DFT results

At the PBEsol level, RhAcH6 (#166) shows a shear modulus (Hill average) of 43.53 GPa, a Young's modulus (Hill average) of 107.1 GPa, an elastic constant C11 of 138.4 GPa, an elastic constant C12 of 36.49 GPa and an elastic constant C13 of 37.96 GPa.
At the PET-OMat-S (machine-learned potential) level, NiPtSi4 (#166) shows a shear modulus (Hill average) of 19.69 GPa, a Young's modulus (Hill average) of 56.36 GPa, an elastic constant C11 of 161.8 GPa, an elastic constant C12 of 110.7 GPa, an elastic constant C13 of 131.1 GPa and an elastic constant C33 of 164.8 GPa.